Simulation summary

Calculations on LiInRh4O8 in No. 216 (evaluated at temperature T = 600 K) with DFT (r2SCAN) yield a phonon thermal conductivity of 13 W/m-K, a lattice thermal conductivity κ_pure of isotopically pure material of 13 W/m-K, a polycrystalline lattice thermal conductivity (100 nm grain size) of 7.7 W/m-K, a thermal diffusivity α (lattice only) of 3.8 mm²/s, a constant-volume heat capacity of 3.31 MJ/(m³ K) and an anharmonic phonon line width in % of frequency (heat-capacity-weighted average) of 2.5.
Calculations on ZnCrRhO4 in Imma (at 600 K) with r2SCAN+U yield a phonon thermal conductivity of 21 W/m-K, a lattice thermal conductivity κ_pure of isotopically pure material of 21 W/m-K, a polycrystalline lattice thermal conductivity (100 nm grain size) of 11 W/m-K, a thermal diffusivity α (lattice only) of 5.9 mm²/s, a constant-volume heat capacity of 3.57 MJ/(m³ K) and an anharmonic phonon line width in % of frequency (heat-capacity-weighted average) of 1.0.
Calculations on Ag2Ga2TeSe3 in C2 (at 300 K) with r2SCAN+rVV10 yield a lattice thermal conductivity along the a axis of 0.63 W/m-K, a κL,b of 0.63 W/m-K and a κ_lat (c axis) of 0.70 W/m-K.
With DFT (r2SCAN), we obtain for KNb3O8 (potassium triniobate) in No. 63 (evaluated at temperature T = 300 K) a phonon thermal conductivity of 2.8 W/m-K, a lattice thermal conductivity κ_pure of isotopically pure material of 2.8 W/m-K, a polycrystalline lattice thermal conductivity (100 nm grain size) of 2.4 W/m-K, a thermal diffusivity α (lattice only) of 1.3 mm²/s, a constant-volume heat capacity of 2.10 MJ/(m³ K) and an anharmonic phonon line width in % of frequency (heat-capacity-weighted average) of 2.8.
With DFT (r2SCAN), we obtain for LiRhS4 in P21/c (at 600 K) a phonon thermal conductivity of 6.9 W/m-K, a lattice thermal conductivity κ_pure of isotopically pure material of 6.9 W/m-K, a polycrystalline lattice thermal conductivity (100 nm grain size) of 5.1 W/m-K, a thermal diffusivity α (lattice only) of 2.8 mm²/s, a constant-volume heat capacity of 2.47 MJ/(m³ K) and an anharmonic phonon line width in % of frequency (heat-capacity-weighted average) of 4.8.
Calculations on NiSn(BO3)2 in No. 148 (evaluated at temperature T = 300 K) with r2SCAN+U yield a phonon thermal conductivity of 17 W/m-K, a lattice thermal conductivity κ_pure of isotopically pure material of 18 W/m-K, a polycrystalline lattice thermal conductivity (100 nm grain size) of 9.5 W/m-K, a thermal diffusivity α (lattice only) of 6.3 mm²/s, a constant-volume heat capacity of 2.70 MJ/(m³ K) and an anharmonic phonon line width in % of frequency (heat-capacity-weighted average) of 0.86.
Calculations on Co3O4 in Fd-3m (at 600 K) with r2SCAN+U yield a phonon thermal conductivity of 27 W/m-K, a lattice thermal conductivity κ_pure of isotopically pure material of 27 W/m-K, a polycrystalline lattice thermal conductivity (100 nm grain size) of 15 W/m-K, a thermal diffusivity α (lattice only) of 6.9 mm²/s, a constant-volume heat capacity of 3.96 MJ/(m³ K) and an anharmonic phonon line width in % of frequency (heat-capacity-weighted average) of 0.80.
Calculations on Ba3Ge2B6O16 in No. 2 (evaluated at temperature T = 600 K) with DFT (r2SCAN) yield a phonon thermal conductivity of 1.3 W/m-K, a lattice thermal conductivity κ_pure of isotopically pure material of 1.3 W/m-K, a polycrystalline lattice thermal conductivity (100 nm grain size) of 1.2 W/m-K, a thermal diffusivity α (lattice only) of 0.44 mm²/s, a constant-volume heat capacity of 2.94 MJ/(m³ K) and an anharmonic phonon line width in % of frequency (heat-capacity-weighted average) of 5.9.
Calculations on MgGa2SiAs4 in No. 121 (evaluated at temperature T = 600 K) with DFT (r2SCAN) yield a phonon thermal conductivity of 9.5 W/m-K, a lattice thermal conductivity κ_pure of isotopically pure material of 9.5 W/m-K, a polycrystalline lattice thermal conductivity (100 nm grain size) of 4.7 W/m-K, a thermal diffusivity α (lattice only) of 5.4 mm²/s, a constant-volume heat capacity of 1.75 MJ/(m³ K) and an anharmonic phonon line width in % of frequency (heat-capacity-weighted average) of 1.3.
Calculations on La3SbO7 in No. 63 (evaluated at temperature T = 300 K) with DFT (r2SCAN) yield a phonon thermal conductivity of 2.9 W/m-K, a lattice thermal conductivity κ_pure of isotopically pure material of 2.9 W/m-K, a polycrystalline lattice thermal conductivity (100 nm grain size) of 2.2 W/m-K, a thermal diffusivity α (lattice only) of 1.3 mm²/s, a constant-volume heat capacity of 2.21 MJ/(m³ K) and an anharmonic phonon line width in % of frequency (heat-capacity-weighted average) of 4.7.
With DFT (r2SCAN), we obtain for orthorhombic CaHfO3 in Pnma (at 600 K) a lattice thermal conductivity along the a axis of 2.4 W/m-K, a κL,b of 2.7 W/m-K and a κ_lat (c axis) of 2.8 W/m-K.
Calculations on ZnIn2SnSb4 in No. 121 (evaluated at temperature T = 600 K) with r2SCAN+rVV10 yield a lattice thermal conductivity along the a axis of 4.7 W/m-K, a κL,b of 4.7 W/m-K and a κ_lat (c axis) of 4.5 W/m-K.
With r2SCAN+rVV10, we obtain for Sr2CaSe3 in No. 71 (evaluated at temperature T = 600 K) a phonon thermal conductivity of 4.3 W/m-K, a lattice thermal conductivity κ_pure of isotopically pure material of 4.3 W/m-K, a polycrystalline lattice thermal conductivity (100 nm grain size) of 3.1 W/m-K, a thermal diffusivity α (lattice only) of 3.0 mm²/s, a constant-volume heat capacity of 1.42 MJ/(m³ K) and an anharmonic phonon line width in % of frequency (heat-capacity-weighted average) of 2.4.
Calculations on Rb2MnCrS4 in No. 70 (evaluated at temperature T = 300 K) with r2SCAN+rVV10 yield a phonon thermal conductivity of 0.95 W/m-K, a lattice thermal conductivity κ_pure of isotopically pure material of 0.96 W/m-K, a polycrystalline lattice thermal conductivity (100 nm grain size) of 0.84 W/m-K, a thermal diffusivity α (lattice only) of 0.68 mm²/s, a constant-volume heat capacity of 1.40 MJ/(m³ K) and an anharmonic phonon line width in % of frequency (heat-capacity-weighted average) of 4.2.
With DFT (r2SCAN), we obtain for Ca3Mg2Cu2As4 in No. 164 (evaluated at temperature T = 300 K) a phonon thermal conductivity of 4.0 W/m-K, a lattice thermal conductivity κ_pure of isotopically pure material of 4.0 W/m-K, a polycrystalline lattice thermal conductivity (100 nm grain size) of 2.9 W/m-K, a thermal diffusivity α (lattice only) of 2.2 mm²/s, a constant-volume heat capacity of 1.83 MJ/(m³ K) and an anharmonic phonon line width in % of frequency (heat-capacity-weighted average) of 1.2.
Calculations on SrTiGe2O7 in C2 (at 600 K) with DFT (r2SCAN) yield a phonon thermal conductivity of 2.1 W/m-K, a lattice thermal conductivity κ_pure of isotopically pure material of 2.1 W/m-K, a polycrystalline lattice thermal conductivity (100 nm grain size) of 1.9 W/m-K, a thermal diffusivity α (lattice only) of 0.71 mm²/s, a constant-volume heat capacity of 2.95 MJ/(m³ K) and an anharmonic phonon line width in % of frequency (heat-capacity-weighted average) of 5.7.